glassy Si4O5N2, one CO2 molecule, at rest in the deepest energy well of a single cell, centered 2.55 Å from the closest atom of the undisturbed matrix, with a closest contact of 2.62 Å between C and O by r²SCAN+rVV10 (remark: a learned potential made the glass; for the intact gas, which may also react with the glass) -> rigid-host harmonic ω_max of the guest 2420 1/cm, 2nd highest harmonic vibrational wavenumber of the guest in the rigid glass 1360 1/cm, harmonic wavenumber ν̃ of the 3rd highest guest mode in a rigid glass matrix 630 1/cm, 4th largest harmonic wavenumber of the guest species with the host immobilized 610 1/cm, 5th largest harmonic wavenumber of the guest species with the host immobilized 200 1/cm, 6th largest harmonic wavenumber of the guest species with the host immobilized 180 1/cm